DFT results

[PBEsol on r2SCAN+rVV10 geometries] rock-salt CaO with 1 Be for Ca in 16 formula units, stress-free, space group R3m, pseudocubic axes a ≤ b ≤ c (remark: not checked against measurements): mean Born effective charge Z*aa of O = -2.31 e, mean oxygen dynamical effective charge along the b axis = -2.31 e, average Born effective charge of O along the c axis = -2.31 e
[PBEsol on r2SCAN+rVV10 geometries] rutile-structured TiO₂ with 1 strontium substituted for titanium and 1 missing oxygen atom per 12 formula units, lowest arrangement found, stress-free, space group P1, the ideal rutile cell's axes a ≤ b (remark: not checked against measurements; the rutile cell is probably only metastable; the rutile cell is partly reconstructed; the rutile cell can't hold a distortion that may lower it): mean Born effective charge Z*aa of O = -2.71 e, mean oxygen dynamical effective charge along the b axis = -2.82 e, average Born effective charge of O along the c axis = -3.01 e
[PBEsol on r2SCAN+rVV10 geometries] RP Ca₅Hf₄O₁₃, stress-free, space group Cmc21, the ideal Ruddlesden-Popper cell's axes a ≤ b (remark: not checked against measurements): mean Born effective charge Z*aa of O = -2.64 e, mean oxygen dynamical effective charge along the b axis = -2.64 e, average Born effective charge of O along the c axis = -2.57 e
[PBEsol on r2SCAN+rVV10 geometries] perovskite SrHfO₃ with 1 Bi and 1 K co-substituted on the Sr site in 8 formula units, lowest arrangement found, stress-free, space group Pm, pseudocubic axes a ≤ b ≤ c (remark: not checked against measurements): mean Born effective charge Z*aa of O = -2.78 e, mean oxygen dynamical effective charge along the b axis = -2.76 e, average Born effective charge of O along the c axis = -2.77 e
[PBEsol on r2SCAN+rVV10 geometries] perovskite BaTiO3 with 1 Zn for Ti and 2 Ta for Ti in 8 formula units, lowest arrangement found, stress-free, space group Cm, pseudocubic axes a ≤ b ≤ c (remark: not checked against measurements): mean Born effective charge Z*aa of O = -2.95 e, mean oxygen dynamical effective charge along the b axis = -2.90 e, average Born effective charge of O along the c axis = -2.90 e
[PBEsol on r2SCAN+rVV10 geometries] (In + Cl)-doped rutile TiO₂ (16-f.u. cell, 1 Ti replaced with In, 1 O replaced with Cl), lowest arrangement found, stress-free, space group Cm, the ideal rutile cell's axes a ≤ b (remark: not checked against measurements; the rutile cell can't hold a distortion that may lower it): mean Born effective charge Z*aa of O = -2.88 e, mean oxygen dynamical effective charge along the b axis = -2.85 e, average Born effective charge of O along the c axis = -3.56 e, mean Born effective charge Z*aa of Cl = -1.18 e, mean chlorine dynamical effective charge along the b axis = -1.27 e, average Born effective charge of Cl along the c axis = -1.50 e
[PBEsol on r2SCAN+rVV10 geometries] anatase TiO2 with 1 Nd for Ti and 1 interstitial H in 16 formula units, lowest arrangement found, stress-free, space group Pm, the ideal anatase cell's axes a ≤ b (remark: not checked against measurements): mean Born effective charge Z*aa of O = -3.11 e, mean oxygen dynamical effective charge along the b axis = -3.04 e, average Born effective charge of O along the c axis = -2.71 e, mean Born effective charge Z*aa of H = 0.66 e, mean hydrogen dynamical effective charge along the b axis = 0.43 e, average Born effective charge of H along the c axis = 0.38 e